First-principles data

zincblende GaSb (F-43m), Mo interstitial (Mo_i) by HSE06 => Mo–Ga nearest-neighbour bond length for charge +2 2.65 Å, Mo–Ga nearest-neighbour bond length for charge +1 2.60 Å, Mo–Ga nearest-neighbour bond length for charge 0 2.60 Å